Computed values

According to DD-PBE0 on HSE06 geometries, Al on Si's site next to C on Si's site in β-Si3N4 in P63/m (charge 0, spin 1/2, about C1 symmetry, nucleus: N with 2 Si at 1.71 Å and 1 Al at 1.84 Å, 2.71 Å from the atom with the most spin) has an a_iso(¹⁴N) of 11.8 MHz, a ¹⁴N anisotropic hyperfine constant b (A∥ = a + 2b) of 6.80 MHz, a C_Q(¹⁴N) of 0.98 MHz and an atomic spin population (Voronoi partitioning) of 0.121 electrons.